First-principles data

Task: estimate the DFT-r2SCAN result for an O atom (bonded to 3 In; to 3 In and 1 Zn without the defect; 2.72 Å from the defect) at an O vacancy holding one H (charge -1; as H on metal; the missing O was bonded to 1 In, 2 Ga and 1 Zn; nearest metals Ga at 1.9 Å, Ga at 2.2 Å, In at 2.3 Å, Ga at 2.9 Å and Zn at 3.0 Å) in amorphous InGaZnO4 of low density (4.75 g/cm³) (remark: not checked against measurements; a learned potential made the glass; metals trap two of the electrons, and in HSE06 such forms are almost never as stable as charge +1; without the cell's charged background, about 0.2 eV higher per unit of positive charge; with the core hole its sign may differ).
Answer: O 1s XPS binding energy shift (initial-state approximation) referenced to the mean of all O sites in the defect-free film -0.45 eV and initial-state O 1s core-level binding energy shift relative to the same atom in the defect-free structure -0.55 eV